Simulation summary

Within r2SCAN molecular dynamics, one impact of a neutral 25 eV Ar atom on uncovered MgO(100) substrate (incident along the normal, aimed at a point 0.1 Å from the middle of the widest gap between the top atoms, on a line that passes 1.40 Å from O at the top and 1.45 Å from Mg at the top, slab at 0 K) (remark: the total energy wasn't well conserved; one trajectory, not a mean) is found to have a maximum E$_{recoil}$ over all Mg atoms of the slab of 3.24 eV and a maximum E$_{recoil}$ over all O atoms of the slab of 2.92 eV.